magnesium ferrite (Cmcm, no. 63) by GW (G0W0@r²SCAN) => calculated minimum direct band gap 2.05 eV, bandgap calculated with spin–orbit coupling (SOC) 2.05 eV, QP renormalization factor Z_VBM 0.74, quasiparticle weight at the conduction band minimum 0.65
Pb2Np3S8 (C2/m) by HSE => calculated minimum direct band gap 1.93 eV
W₅Al (Cmmm, no. 65) by r²SCAN => R(450 nm) 58 %, R(550 nm) 58 %, R(633 nm) 59 %, R(650 nm) 59 %
La₅MgGa₄ (P4/mmm, no. 123) by r²SCAN => elastic stiffness constant C11 69.3 GPa, elastic stiffness constant C12 38.2 GPa, elastic stiffness constant C13 40.9 GPa, elastic stiffness constant C33 64.6 GPa, elastic stiffness constant C44 38.3 GPa, elastic stiffness constant C66 33.7 GPa
Ca₂Cu₂Al₃ (C2/m, no. 12) by r²SCAN => Im ε_inter at ħω = 0.5 eV 55, Im ε_inter at ħω = 0.75 eV 27, Im ε_inter at ħω = 1 eV 22, Im ε_inter at ħω = 1.25 eV 21, Im ε_inter at ħω = 1.5 eV 25, Im ε_inter at ħω = 2 eV 18
LaIr₃Ga₂ (P6/mmm, no. 191) by r²SCAN => Im ε_inter at ħω = 0.5 eV 18, Im ε_inter at ħω = 0.75 eV 52, Im ε_inter at ħω = 1 eV 47, Im ε_inter at ħω = 1.25 eV 39, Im ε_inter at ħω = 1.5 eV 19, Im ε_inter at ħω = 2 eV 14
Pr₂Ni₅B₄ (C2/m, no. 12) by r²SCAN => Im ε_inter at ħω = 3 eV 13, Im ε_inter at ħω = 5 eV 7.4
Sc₃In₂Se₆ (C2/m, no. 12) by r²SCAN+rVV10 => resistivity × MFP, worst axis 65.0 ×10⁻¹⁶ Ω m²